DFT results

P at the symmetric Σ5 (310)[001] tilt GB in W (bcc), solute coverage of 1.26 nm⁻² by RPBE (remark: the same calculation in r2SCAN missed its lab check) → most negative segregation energy among the sites, from the most stable site in bulk W (negative = attractive) -2.57 eV